Calculated properties

Zr$_{2}$WSi$_{2}$ in P4/mbm, tetragonal | r²SCAN | first-neighbor distance r(Si–Si) 2.42 Å | minimum W–Si interatomic distance 2.64 Å | minimum Zr–Si interatomic distance 2.66 Å
Li$_{4}$BiScO$_{6}$ in C2, monoclinic | r²SCAN | effective mass of holes in a direction inclined at 8° to [101] 1.2 m_e | effective mass of holes in a direction inclined at 7° to [10$\bar{1}$] 4.5 m_e | m$_{h}$* along b 8.8 m_e
SrRuAgP in P4/nmm, tetragonal | r²SCAN | average Bader charge of Sr 1.40 e | average Bader charge of Ru -0.19 e | average Bader charge of Ag -0.49 e | average Bader charge of P -0.72 e
Lu2Co12P7 in P-6 | r²SCAN | minimum Co–P interatomic distance 2.11 Å | minimum Lu–P interatomic distance 2.77 Å